DFT results

Task: estimate the RPBE result for interstitial F at the coincidence interface of B20 CoSi(001) with bcc Ta(110) (one solute per 1.15 nm² of interface, lattice-matched at 6:15 surface cells with a 1° twist, mismatch strain of 2.7% and -3.2% taken up by Ta) (remark: not checked against measurements; an idealized interface, with no sites tried inside the Ta; the interface was relaxed in a higher electronic state).
Answer: interstitial segregation energy from bulk CoSi at the lowest-energy segregation site (negative if exothermic) -4.52 eV